Calculated properties

Crystal, System, Theory, Remark, Adsorption energy E_ads (negative = bound) [eV]
CH3CH2I on ethylbenzene-modified Ru(0001) (1.3 ethylbenzene molecules nm⁻²), "1.59 nm² cell, PhEt: ethylbenzene", r2SCAN+rVV10//rev-vdW-DF2, the same calculation in rev-vdW-DF2 missed its lab check on clean surfaces, -1.41